Simulation summary

AlH2(acac) adsorbed on Al/Rh-terminated RhAl(110), acac: acetylacetonate; r²SCAN+rVV10//rev-vdW-DF2 (remark: the same calculation in rev-vdW-DF2 missed its lab check); adsorption energy E_ads (negative = bound) -3.70 eV; formation energy referenced to solid Al and gas-phase CH4, H2O and H2 1.22 eV
Al(CH3)3* on Al-terminated θ-CuAl2(001); r²SCAN+rVV10//rev-vdW-DF2 (remark: the same calculation in rev-vdW-DF2 missed its lab check); adsorption energy E_ads (negative = bound) -1.14 eV; ΔE_f (vs. Al(s), CH4(g), H2(g)) 1.04 eV
iPrOH adsorbed on 4H-SiC(0001), with one OH on each top Si atom, non-dissociative adsorption, θ = 1.02 nm⁻²; r²SCAN+rVV10 (remark: not checked against measurements; an idealized termination); adsorption energy (negative if bound) -0.60 eV
SiCl4 adsorbed on Si(100)-(2×1), with one Cl on each dimer atom, coverage 0.85 per nm², intact; ωB97M-V//r²SCAN+rVV10 (remark: not checked against measurements); adsorption energy (negative if bound) -0.32 eV
CH2CHCHO adsorbed on Cu(111); rev-vdW-DF2 (remark: this method missed its lab check); adsorption energy E_ads (negative = bound) -0.82 eV; formation energy w.r.t. CH4(g) + H2O(g) + H2(g) 3.77 eV
Br(ads) on amorphous Al2O3, OH coverage 7.2 groups/nm², adsorbate loading of 0.90 per nm²; r²SCAN+rVV10 (remark: not checked against measurements; one small patch, and a learned potential made the glass; the surface is metastable, as it has a lower form); adsorption energy (negative if bound) -1.06 eV; adsorption energy E_ads, with ½ E(Br2) as the adsorbate reference 0.11 eV
ZrCp(NMe2)3 adsorbed on chlorinated monoclinic HfO2(-111), with 2.3 terminal Cl and 6.9 bridging Cl per nm², coverage 0.76 per nm², intact; RPBE-D3//r²SCAN+rVV10 (remark: not checked against measurements); adsorption energy (negative if bound) -0.73 eV
Hf(NMe2)4 on the clean Al(111) surface, non-dissociative adsorption, θ = 0.91 nm⁻²; vdW-DF2 (remark: the same calculation in r2SCAN+rVV10 missed its lab check; may include a relaxation of the slab itself); adsorption energy (negative if bound) -1.10 eV
Ir(CH2CHCH2)(CO)3(ads) on IrAl(110) with Al/Ir termination; rev-vdW-DF2 (remark: this method missed its lab check; some starts fell apart, so it may be short-lived); adsorption energy E_ads (negative = bound) -3.61 eV; formation energy referenced to solid Ir and gas-phase CH4, H2O and H2 6.10 eV
HfCl4 adsorbed on amorphous SiO2 functionalized with Si-CH3 groups at 4.1 per nm², non-dissociative adsorption, θ = 0.69 nm⁻²; CCSD(T)-corrected RPA+rSE//r²SCAN+rVV10 (remark: not checked against measurements; one small patch, and a learned potential made the glass; at best metastable, as a reacted form is lower in r2SCAN+rVV10); adsorption energy (negative if bound) -0.90 eV
HNEtMe adsorbed on Ru(0001), with a quarter layer of O in hcp hollows (2×2), non-dissociative adsorption, θ = 0.99 nm⁻²; r²SCAN+rVV10 (remark: not checked against measurements); adsorption energy (negative if bound) -1.66 eV
HBr on fluorinated cubic bixbyite In2O3(111) with F_br at 3.4 nm⁻², non-dissociative adsorption, θ = 0.56 nm⁻²; RPBE-D3//r²SCAN+rVV10 (remark: not checked against measurements; at best metastable, as a reacted form is lower in r2SCAN+rVV10); adsorption energy (negative if bound) -0.39 eV
Hf(NEt2)4 adsorbed on TiN(111), with a full layer of NH in the places of the next N, non-dissociative adsorption, θ = 0.68 nm⁻²; rev-vdW-DF2 (remark: not checked against measurements; an idealized termination); adsorption energy (negative if bound) -0.88 eV
SiH4/AlN(10-10)-(OH,H) with one OH on every top Al and one H on every top N, non-dissociative adsorption, θ = 1.08 nm⁻²; r²SCAN+rVV10 (remark: not checked against measurements; the surface is metastable, as it has a lower form); adsorption energy (negative if bound) -0.31 eV
HNMe2 adsorbed on Ge(100)-(2×1), with one OH and one H on each dimer, and every OH on the same side of the row, non-dissociative adsorption, θ = 0.78 nm⁻²; RPBE-D3//r²SCAN+rVV10 (remark: not checked against measurements); adsorption energy (negative if bound) -0.76 eV
Al(CH3)Cl2 adsorbed on Mo(321); r²SCAN+rVV10//rev-vdW-DF2 (remark: the same calculation in rev-vdW-DF2 missed its lab check; some starts fell apart, so it may be short-lived); adsorption energy E_ads (negative = bound) -3.49 eV; formation energy referenced to solid Al and gas-phase CH4, HCl and H2 -5.04 eV
SiO surface species on a CoSi2(111) slab with silicon termination; rev-vdW-DF2 (remark: this method missed its lab check); adsorption energy E_ads (negative = bound) -2.43 eV; formation energy w.r.t. H2O(g) + SiH4(g) + H2(g) -1.12 eV
SiH2(NMe2)2 adsorbed on a free monolayer of MoS2, non-dissociative adsorption, θ = 0.72 nm⁻²; r²SCAN+rVV10 (remark: not checked against measurements); adsorption energy (negative if bound) -0.46 eV
HfCl4 adsorbed on bare β-Ga2O3(010), coverage 0.73 per nm², intact; ωB97M-V//r²SCAN+rVV10 (remark: not checked against measurements; the surface is metastable, as it has a lower form; at best metastable, as a reacted form is lower in r2SCAN+rVV10; a bond of the surface opens); adsorption energy (negative if bound) -4.02 eV
SiF3CH3 adsorbed on Ru/Si-terminated CsCl-type RuSi(110); rev-vdW-DF2 (remark: this method missed its lab check); adsorption energy E_ads (negative = bound) -0.28 eV; E_form using CH4, SiH4, HF and H2 gases as references -4.14 eV
TaI3 surface species on an Al3Ta(110) slab with aluminum termination; RPBE//rev-vdW-DF2 (remark: the same calculation in rev-vdW-DF2 missed its lab check); adsorption energy E_ads (negative = bound) -3.27 eV; ΔE_f (vs. Ta(s), HI(g), H2(g)) -3.26 eV
Ir(acac)(CO)2 adsorbed on Ir(111) precovered with 5.6 NH per nm², 1.61 nm² cell, acac: acetylacetonate; RPBE//rev-vdW-DF2 (remark: the same calculation in rev-vdW-DF2 missed its lab check on clean surfaces; the layer rearranges into a higher form than its reference, and a lower one may exist; the layer has a lower arrangement that the search missed; the search may have missed a lower arrangement of the layer); adsorption energy E_ads (negative = bound) 0.47 eV; change in adsorption energy relative to the clean surface (positive = weaker binding) 1.43 eV
N2O on an unpassivated rutile TiO2(110) surface, non-dissociative adsorption, θ = 0.87 nm⁻²; RPBE-D3//r²SCAN+rVV10 (remark: depends on the slab's thickness); adsorption energy (negative if bound) -0.31 eV
H2S/m-ZrO2(001) (clean surface), non-dissociative adsorption, θ = 0.93 nm⁻²; ωB97M-V//r²SCAN+rVV10 (remark: not checked against measurements; the surface is metastable, as it has a lower form; at best metastable, as a reacted form is lower in r2SCAN+rVV10); adsorption energy (negative if bound) -0.94 eV
O3 adsorbed on Rh(111) precovered with 9.9 O per nm², 1.01 nm² cell; RPBE//rev-vdW-DF2 (remark: the same calculation in rev-vdW-DF2 missed its lab check on clean surfaces; the layer rearranges into a higher form than its reference, and a lower one may exist; it may split as it lands; the search may have missed a lower arrangement of the layer); adsorption energy E_ads (negative = bound) -0.27 eV
HCl adsorbed on hydroxylated MgO(111), with 13.1 bridging OH per nm², non-dissociative adsorption, θ = 1.09 nm⁻²; RPBE-D3//r²SCAN+rVV10 (remark: not checked against measurements; at best metastable, as a reacted form is lower in r2SCAN+rVV10); adsorption energy (negative if bound) -0.17 eV
Al(N(CH3)2)Cl2 adspecies on the (110) surface of Al/Ni-terminated NiAl; r²SCAN+rVV10//rev-vdW-DF2 (remark: the same calculation in rev-vdW-DF2 missed its lab check); adsorption energy E_ads (negative = bound) -2.35 eV; ΔE_f (vs. Al(s), CH4(g), NH3(g), HCl(g), H2(g)) -2.73 eV
MoO2 adsorbed on Mo/Si-terminated tetragonal MoSi2(110); optB88-vdW//rev-vdW-DF2 (remark: the same calculation in rev-vdW-DF2 missed its lab check); adsorption energy E_ads (negative = bound) -5.44 eV; ΔE_f (vs. Mo(s), H2O(g), H2(g)) -1.46 eV
TiCl4(ads) on freestanding ML-WS2, non-dissociative adsorption, θ = 0.72 nm⁻²; HSE06-D3//r²SCAN+rVV10 (remark: not checked against measurements); adsorption energy (negative if bound) -0.74 eV
TiCl4 on the bare Cu2O(111) surface, non-dissociative adsorption, θ = 0.81 nm⁻²; HSE06-D3//r²SCAN+rVV10 (remark: not checked against measurements; distant slab atoms move, so it may depend on the cell's size; the surface is metastable, as it has a lower form); adsorption energy (negative if bound) -3.47 eV
SiHMe3 adsorbed on bare W(110), non-dissociative adsorption, θ = 0.88 nm⁻²; rev-vdW-DF2 (remark: the same calculation in r2SCAN+rVV10 missed its lab check; at best metastable, as a reacted form is lower in r2SCAN+rVV10); adsorption energy (negative if bound) -0.39 eV
HCl adsorbed on bare InAs(110), coverage 0.64 per nm², intact; rev-vdW-DF2//r²SCAN+rVV10 (remark: the same calculation in r2SCAN+rVV10 missed its lab check); adsorption energy (negative if bound) -0.48 eV